DFT results

As₂Li₂MgZn [P-4m2, no. 115] by r²SCAN -> energy of mixing from LiMgAs and LiZnAs in the F-43m structure 16.06 meV/atom
Cu2HgBr2I2 [P1] by HSE06 (remark: without LO-TO splitting) -> top optical phonon 147 cm-1
BrClCuLi₄N [Imm2, no. 44], biaxially strained by -1% in the (010) plane by r²SCAN+D4 -> mean electronic relative permittivity 4.153, long-wavelength refractive index (mean over directions) 2.038
InIr₇ [Fm-3m, no. 225] by LDA -> volume 14.5 Å³/atom
O₇Sc₃Ta [C222₁, no. 20] by evGW0@r²SCAN -> calculated band gap 5.56 eV
Pt₃Ta₄ [P6/mmm, no. 191] by PET-OMat-S (machine-learned potential) -> shear modulus (Hill average) 122.3 GPa, Young's modulus (Hill average) 312.2 GPa, elastic constant C11 451.5 GPa, elastic constant C12 159.4 GPa, elastic constant C13 90.43 GPa, elastic constant C33 513.1 GPa
Ca2Mn4PbGe3 [Amm2] by r²SCAN (remark: doubtful) -> energy of formation -0.36 eV/atom
Mo₇Ta [I4/mmm, no. 139] by PET-OMat-S (machine-learned potential) -> elastic constant C44 88.53 GPa, Poisson's ratio (Hill average) 0.311, longitudinal speed of sound in a polycrystal 5.882 km/s, transverse speed of sound in a polycrystal 3.080 km/s, elastic Debye temperature 406.6 K
Ag₅Pd [R32, no. 155] by SevenNet-l3i5 (machine-learned potential) (remark: without LO-TO splitting) -> top optical phonon 161 cm-1
YCuNiB2C [I-4m2] by PBEsol -> lowest optical phonon at the zone centre (negative if imaginary) 145.2 cm⁻¹, resistivity from phonons at 300 K (in the basal plane) 26.45 μΩ cm, resistivity from phonons at 300 K (along c) 37.69 μΩ cm, electron-phonon coupling constant λ 0.737, electrons' mean free path at 300 K 4.189 nm
Ag₂AsBaPSr [Imm2, no. 44] by PET-OMat-S (machine-learned potential) -> transverse speed of sound in a polycrystal 2.249 km/s, elastic Debye temperature 250.3 K
Co₂InSc [Fm-3m, no. 225] by PBEsol -> energy of formation -0.27 eV/atom